First-principles data

A (11-20)-oriented surface of trigonal Mg2Pd4In3 (space group P-3m1) (thickness t = 9.1 Å) was studied in PBEsol, where its work function φ equals 4.35 eV.
A (100)-oriented surface of tetragonal Zr2Co2Au (space group P4/mbm) (thickness t = 10.3 Å) was studied in r2SCAN, where its work function φ equals 3.61 eV.
A (110)-oriented surface of tetragonal Ti4MnRh3 (space group P4/mmm) (thickness t = 4.2 Å) was studied in r²SCAN+rVV10, where its work function φ equals 4.31 eV.
Within PBEsol, a (001)-oriented surface of monoclinic Ir8Rh2Co (space group C2/m) (thickness t = 11.6 Å) is found to have a work function φ of 4.99 eV.